Simulation summary

Compound  Space group  System  Functional  Remark  Result
Pd2Ni2GeTa  P4mm  -  HSE06 hybrid DFT  -  computed band-gap energy 0.00 eV
CrO (chromium monoxide)  P4_2/mmc  -  r2SCAN meta-GGA  -  total magnetic moment per atom 0.00 μB/atom
CuAl2-type iron digermanide  -  ε_[100] = +3%, uniaxial  rVV10  doubtful: the average over energy may be far from the value at the Fermi level itself, and can even change the other way  density of states N(E) averaged over approximately E_F ± 0.2 eV 0.485 states/eV per atom
NiCo2Rh  Pmm2  -  r2SCAN meta-GGA  -  total magnetic moment per atom 1.34 μB/atom
GaMnMo4Se8  F-43m  -  GGA-PBEsol  -  total magnetic moment per atom 0.29 μB/atom
CdMg7S6Se2  P3m1  -  HSE06 hybrid DFT  -  E_f -1.41 eV per atom
SnS2 (tin(IV) sulfide)  -  two-dimensional (2D) nanosheet, in-plane strain: +2.4%, biaxial  GGA-PBEsol  -  valence band maximum below the vacuum level 6.91 eV
MnIr4  C2/m  pressure: 8 GPa  rMS-RPBEl  -  density of states N(E) averaged over approximately E_F ± 0.4 eV 0.821 states/eV per atom; max. atomic spin moment m_s 2.930 μB
C20H18  C2  -  SevenNet-0+D3(BJ) (machine-learned potential)  -  E_f -0.09 eV per atom
Cd4CuO5  I4/m  -  r2SCAN meta-GGA  -  mean atomic volume 12.5 Å^3/atom
TiCa2GeO6  I4/m  -  GGA-PBEsol  -  median photon energy of the optical transitions 7.469 eV
TiWSiC3  P3m1  -  WC  doubtful: it includes the strain energy of another functional's geometry  E_f 0.11 eV per atom
BiLuSr2O6  C2/m  -  GGA-PBEsol  -  bulk elastic modulus 131 GPa
SnHgAs  C2  -  OFR2  -  mean atomic volume 26.4 Å^3/atom
GaNiTi4N2  P-6m2  ε_[1-100] = -1.5%, uniaxial  r2SCAN meta-GGA  -  mean atomic volume 12.3 Å^3/atom
FeIr4Ni4  I4/mmm  -  PET-OMat-S (machine-learned potential)  -  arithmetic mean of the Voigt and Reuss shear moduli 114.8 GPa; modulus of elasticity (Hill average) 295.1 GPa; C11 408.5 GPa; C12 122.9 GPa; C13 172.1 GPa; C33 317.9 GPa
GaFeCr2N  P4/mmm  -  GGA-PBEsol  -  bulk elastic modulus 246 GPa
SrCsCO3F  P-6m2  (11-20) biaxial strain, ε_∥ = -3%, ε_⊥ = 0  GGA-PBEsol  doubtful  hole conductivity effective mass (directional harmonic mean) 1.920 m0
FeCoLa2Si4  Amm2  -  r2SCAN meta-GGA  -  density of states N(E) averaged over approximately E_F ± 0.2 eV 0.408 states/eV per atom
Zn4CdS2Se3  I-4m2  -  GGA-PBEsol  without LO-TO splitting  ω_max(Γ) 308 cm⁻¹
C14H16N2O6  P-1  pressure: 8 GPa  r²SCAN+D3(BJ)  -  lowest zone-center optical phonon frequency (negative if imaginary) 108.5 cm⁻¹
hexagonal close-packed nickel  -  -2% (10-10) biaxial strain  MACE-MPA-0 (machine-learned potential)  -  lowest zone-center optical phonon frequency (negative if imaginary) 141.6 cm⁻¹
C13H16Ru  P212121  at 2 GPa  rVV10  -  computed direct band gap 2.963 eV
SnSc2CdO6  R3  -  GW (G0W0@r²SCAN)  -  computed band-gap energy 4.41 eV